Simulation summary

Compound	Space group	System	Theory	Remark	Binding energy (positive for attraction) [eV]
Cu	Fm-3m	interstitial H paired with interstitial N, 108-site supercell, H–N distance 2.70 Å, 2 shared host neighbors, H coordinated by 6 Cu and N by 6 Cu	RPBE on rescaled r2SCAN geometries	not checked against measurements	-0.022